First-principles data

ordered GeS0.25Se0.5Te0.25 (Pm, monoclinic) | optB88-vdW (remark: doubtful) | me*: 0.24 m_0
ordered W0.5Mo0.5SeTe (P3m1, trigonal), +2.25% equibiaxial strain in (0001), other strain components zero | DFT (LDA) (remark: doubtful) | me*: 0.54 m_0
Ga2B2N3As (Pmm2), at 2 GPa | DFT (LDA) | me*: 0.34 m_0
ordered Hf0.5Zr0.25Ti0.25O2 (R3m, rhombohedral), at 2 GPa | DFT-PBE | me*: 2.58 m_0
SiO2 (Cc, monoclinic), -3.6% strain along the [010] axis, no transverse cell relaxation | DFT-r2SCAN | me*: 0.54 m_0; vs measured: SiO2 (amorphous): electron mass = 0.5 m_e (film, tunnelling effective mass, thermally grown thin oxide, Fowler-Nordheim tunnelling)
Cs2SrZnBr6 (I4/m, tetragonal) | DFT-PBE | me*: 0.35 m_0
ordered PbGe0.5Si0.5O4 (Pm, monoclinic) | SCAN | me*: 0.28 m_0
ordered Al0.75In0.25N (Pm-3m, cubic), -3% uniaxial deformation along [110] | SCAN | me*: 0.36 m_0